Simulation summary

polar Pca2₁ ZrO2 with cation-site fractions of 3.12% Y and 3.12% Ta, stress-free, one quasi-random Zr30YTaO64 cell / r2SCAN+rVV10 / average QTAIM atomic charge of Y 2.25 e / average QTAIM atomic charge of Zr 2.69 e / average QTAIM atomic charge of Ta 3.04 e / average QTAIM atomic charge of O -1.34 e
(Y, F)-codoped ZrO2 in the antipolar Pbca structure (6.25% cation and 3.12% anion substitution, respectively), stress-free, one quasi-random Zr30Y2O62F2 cell / r2SCAN+rVV10 / average QTAIM atomic charge of Y 2.26 e / average QTAIM atomic charge of Zr 2.69 e / average QTAIM atomic charge of O -1.35 e / average QTAIM atomic charge of F -0.82 e
polar orthorhombic (Pca21) Hf0.5Zr0.5O2 with Y on 6.25% of the cation sites and compensating vacancies on 1.56% of the O sites, (111) film at -2% biaxial strain, one quasi-random Hf15Zr15Y2O63 cell / r2SCAN+rVV10 / average QTAIM atomic charge of Y 2.23 e / average QTAIM atomic charge of Hf 2.72 e / average QTAIM atomic charge of Zr 2.68 e / average QTAIM atomic charge of O -1.36 e
tetragonal (P42/nmc) HfO2 with Y on 6.25% of the cation sites and compensating vacancies on 1.56% of the O sites, clamped to the polar phase's (001) plane at -3% biaxial strain, in its own lowest orientation, one quasi-random Hf30Y2O63 cell / r2SCAN+rVV10 / average QTAIM atomic charge of Y 2.25 e / average QTAIM atomic charge of Hf 2.73 e / average QTAIM atomic charge of O -1.37 e
Pca21-phase ZrO2 doped with 6.25% Y and 3.12% Ce (cation-site basis) and containing 1.56% compensating O vacancies (O-site basis), stress-free, one quasi-random Zr29Y2CeO63 cell / r2SCAN+rVV10 / average QTAIM atomic charge of Y 2.25 e / average QTAIM atomic charge of Zr 2.69 e / average QTAIM atomic charge of Ce 2.37 e / average QTAIM atomic charge of O -1.35 e
monoclinic (P21/c) ZrO2 with Y on 6.25% of the cation sites and compensating vacancies on 1.56% of the O sites, clamped to the polar phase's (001) plane at +2% biaxial strain, in its own lowest orientation, one quasi-random Zr30Y2O63 cell / r2SCAN+rVV10 / average QTAIM atomic charge of Y 2.24 e / average QTAIM atomic charge of Zr 2.68 e / average QTAIM atomic charge of O -1.35 e
monoclinic (P21/c) ZrO2 where Y and Ti occupy 6.25% and 3.12% of the cation sites and compensating vacancies occupy 1.56% of the O sites, stress-free, one quasi-random Zr29Y2TiO63 cell / r2SCAN+rVV10 / average QTAIM atomic charge of Y 2.24 e / average QTAIM atomic charge of Zr 2.68 e / average QTAIM atomic charge of Ti 2.31 e / average QTAIM atomic charge of O -1.34 e
antipolar Pbca phase of HfO2 with 12.5% of the cations replaced by Y, another 6.25% by Si and 3.12% of the O atoms removed for charge compensation, stress-free, one quasi-random Hf26Y4Si2O62 cell / r2SCAN+rVV10 / average QTAIM atomic charge of Y 2.25 e / average QTAIM atomic charge of Hf 2.72 e / average QTAIM atomic charge of Si 3.31 e / average QTAIM atomic charge of O -1.39 e